Calculated properties

crystal	symmetry	system	functional	remark	result
ordered Cd0.25Hg0.25Zn0.5S	Cm, #8	at a pressure of 2 GPa	HSE06	-	maximum distance from Hg to its first-shell neighbors 2.526 Å; relative volume variation -2.823 %
HgMgTe3Zn	Imm2, #44	-	MACE-MPA-0 (machine-learned potential)	-	volume 33.8 A^3/atom
Ca4MgSe5	R-3m	-	PBEsol	-	static relative permittivity 13.0
KNa2P	Pmmn, #59	-	HSE06	-	lowest q = 0 optical phonon frequency ν_opt (minus sign if imaginary) 51.64 cm⁻¹
BiNbO6Sr2	R-3, #148	in the unit cell of Ba2BiNbO6	r2SCAN	-	nearest-neighbor distance averaged over all atoms 2.165 Å; average of the 3 shortest interatomic distances from the Sr site 2.552 Å
HgPbSe2	P-4m2	-	HSE06	-	calculated energy band gap 0.76 eV
ordered Fe3Sn0.5Si0.5	P4/mmm, #123	-	PET-OMat-S (machine-learned potential)	-	ΔE_f -0.09 eV atom⁻¹
C2GaGeMo4	P-6m2, #187	-	MS0	doubtful: it includes the strain energy of another functional's geometry	ΔE_f -0.03 eV atom⁻¹